| formula | space group | system | theory | remark | result |
|---|---|---|---|---|---|
| Ba2(BO3)Br | P-3m1 | O vacancy | r2SCAN with HSE06 band edges | further charges may be stable | unpaired-spin count for q = +2 0.00; unpaired-spin count for q = +1 1; unpaired-spin count for q = 0 0.00 |
| AsBePSi | Cc | point defect O_P | r2SCAN with HSE06 band edges | - | unpaired-spin count for q = +1 0.00; unpaired-spin count for q = 0 1; unpaired-spin count for q = -1 0.00 |